First-principles data

GGA-PBEsol gives orthorhombic tantalum pentoxide (#55) (sheared by +2.25% between the [010] and [100] axes) a mean electron mass of 0.69 m_e.
GGA-PBE predicts that orthorhombic SiZr₂TiO₈ (#25) (remark: doubtful) has a mean electron mass of 1.94 m_e.